Calculated properties

| compound | space group | case | functional | remark | result | experimental value |
|---|---|---|---|---|---|---|
| Sc2Ge2S5 | P-3m1 | two-dimensional crystal, layer number N = 1 | LDA | - | electron band mass 0.25 m0 | - |
| Cd2HgSSe2 (100) | Imm2 | t_film = 4.3 Å | PBE+D3(BJ) | - | ionisation energy 5.57 eV | - |
| TaMoS4 | P-6m2 | neutral Ta vacancy defect, 24-atom simulation cell, with respect to the elemental phases | optB86b-vdW | doubtful: it includes the strain energy of another functional's geometry | E_form 5.31 eV | - |
| TiMo | C2/m | - | LDA | - | minimum interatomic distance 2.622 Å | - |
| Li3NbTeS3 | R3m | - | PET-OMAD-S (machine-learned potential) | - | bulk elastic modulus 10 GPa | - |
| AlInGa4P4As2 | Cm | - | PET-MAD-S 1.6 (machine-learned potential) | - | bulk elastic modulus 71 GPa | - |
| AlB2-type CrB2 | P6/mmm | - | PBEsol | - | lattice constant a 2.987 Å; unit-cell edge length c 2.884 Å | a = 2.969, c = 3.066 Å (θ, AlB2 type) |
| WMoO5 (010) | Amm2 | t_film = 9.3 Å | r2SCAN | - | WF 3.99 eV | - |